First-principles data

[r2SCAN] FeNdGe₂ (P-1): largest spin moment within a sphere without 4f moments = 2.19 μB
[HSE06] Ca2Pd(PO4)2 (C2/m): calculated least direct gap = 3.68 eV, calculated band gap with spin-orbit coupling = 3.65 eV
[r2SCAN] RhPbCsF₆ (Imma): distance to the next valence band = 0.13 eV
[r2SCAN] Mn (I4/mmm): interband ε2 (0.5 eV) = 9.5, interband ε2 (0.75 eV) = 4.7, interband ε2 (1 eV) = 2.9, interband ε2 (1.25 eV) = 4.4, interband ε2 (1.5 eV) = 5.1, interband ε2 (2 eV) = 8.1